## alpha-Al2O3 (#167), Pd_i
DD-RSH-CAM results
remark: a lower state may be missing; this method missed its lab check on levels
0–0 transition energy for electron capture starting from charge state +2: 5.16 eV
Franck–Condon shift for electron capture at charge +2: 1.56 eV
mean energy of the phonons coupled to electron capture by a center of charge +2: 92 meV
lower-bound Huang-Rhys factor for capture of an electron by the defect with charge +2: 17.0
classical NMP barrier (e⁻ capture, initial charge state +2): 2.08 eV
luminescence band maximum for radiative capture of an electron by the defect with charge +2: 3.60 eV

## 2H-MoSe2, Ru_Mo
HSE results
0–0 transition energy for electron capture starting from charge state +1: 0.96 eV
Franck–Condon shift for electron capture at charge +1: 0.19 eV
mean energy of the phonons coupled to electron capture by a center of charge +1: 20 meV
lower-bound Huang-Rhys factor for capture of an electron by the defect with charge +1: 9.7
classical NMP barrier (e⁻ capture, initial charge state +1): 0.76 eV
luminescence band maximum for radiative capture of an electron by the defect with charge +1: 0.77 eV

## wurtzite GaN (P63mc), Co on Ga's site
DD-RSH-CAM results
remark: this method missed its lab check on levels
0–0 transition energy for electron capture starting from charge state 0: 1.89 eV
Franck–Condon shift for electron capture at charge 0: 0.59 eV
mean energy of the phonons coupled to electron capture by a center of charge 0: 81 meV
lower-bound Huang-Rhys factor for capture of an electron by the defect with charge 0: 7.3
classical NMP barrier (e⁻ capture, initial charge state 0): 0.72 eV
luminescence band maximum for radiative capture of an electron by the defect with charge 0: 1.30 eV

## β-Si3N4 (#176), Mg_Si
HSE results
0–0 transition energy for electron capture starting from charge state -1: 4.36 eV
Franck–Condon shift for electron capture at charge -1: 0.89 eV
mean energy of the phonons coupled to electron capture by a center of charge -1: 92 meV
lower-bound Huang-Rhys factor for capture of an electron by the defect with charge -1: 9.7
classical NMP barrier (e⁻ capture, initial charge state -1): 3.36 eV
luminescence band maximum for radiative capture of an electron by the defect with charge -1: 3.47 eV

## hexagonal La2O3 (P-3m1), Cr on La's site
DD-RSH-CAM results
remark: this method missed its lab check on levels
0–0 transition energy for electron capture starting from charge state +1: 3.36 eV
Franck–Condon shift for electron capture at charge +1: 1.83 eV
mean energy of the phonons coupled to electron capture by a center of charge +1: 85 meV
lower-bound Huang-Rhys factor for capture of an electron by the defect with charge +1: 21.6
classical NMP barrier (e⁻ capture, initial charge state +1): 0.32 eV
luminescence band maximum for radiative capture of an electron by the defect with charge +1: 1.53 eV

## Al7ScN8 (#8), Co_Sc, chemically ordered alloy
r2SCAN with HSE06 band edges results
remark: this method missed its lab check on levels
zero-phonon line for hole capture in charge state -1: 2.69 eV
lattice relaxation energy for hole capture by the -1 charge state: 0.51 eV
mean phonon energy E_ph for capture of a hole by the -1 charge state: 87 meV
lower bound on the Huang–Rhys factor S for hole capture in charge state -1: 5.9
classical hole capture barrier (q = -1): 2.34 eV
300 K emission peak width (FWHM) for capture of a VBM hole by the -1 charge state: 0.51 eV

## zinc-blende InP (F-43m), Rh on In's site
HSE results
0–0 transition energy for electron capture starting from charge state +1: 0.86 eV

## 3C-SiC, Ag_Si
r2SCAN with HSE06 band edges results
zero-phonon line for hole capture in charge state -1: 1.77 eV
lattice relaxation energy for hole capture by the -1 charge state: 0.23 eV
mean phonon energy E_ph for capture of a hole by the -1 charge state: 83 meV
lower bound on the Huang–Rhys factor S for hole capture in charge state -1: 2.7
classical hole capture barrier (q = -1): 2.64 eV
300 K emission peak width (FWHM) for capture of a VBM hole by the -1 charge state: 0.34 eV